Calculated properties

According to r²SCAN, Ba2RuO6 (No. 8) (remark: the magnetic order is undecided) has a net spin moment of 0.1 Bohr magnetons per atom.

According to r²SCAN+U, YFeSc2O6 (No. 33) has a net spin moment of 0.0 Bohr magnetons per atom.

According to r²SCAN, Cs3C2Br (No. 8) has a net spin moment of 0.0 Bohr magnetons per atom.

According to r²SCAN+rVV10, Y2ZrN2S2 (No. 12) has a net spin moment of 0.0 Bohr magnetons per atom.

According to r²SCAN+rVV10, Sc2Ag3Sb3 (No. 161) has a net spin moment of 0.0 Bohr magnetons per atom.

According to r²SCAN+U, CrWO4 (No. 65) has a net spin moment of 0.7 Bohr magnetons per atom.

According to r²SCAN, SrOs2O6 (No. 155) has a net spin moment of 0.0 Bohr magnetons per atom.

At the r²SCAN+rVV10 level, rhombohedral Al4C3 (No. 166) shows a net spin moment of 0.0 Bohr magnetons per atom.